DFT results

crystal, space group, case, theory, remark, a_iso(¹¹⁹Sn) [MHz], axial component b of the tin-119 hyperfine tensor (A∥ = A_iso + 2b) [MHz]
rutile SnO2, P42/mnm, "S on O's site, charge +1, spin 1/2, about C2v symmetry, nucleus: Sn with 6 O at 2.03 to 2.07 Å, 4.84 Å from the atom with the most spin", DFT-HSE06, this charge is never the stable one; the isotropic part lacks core polarization, 10.9, 0.31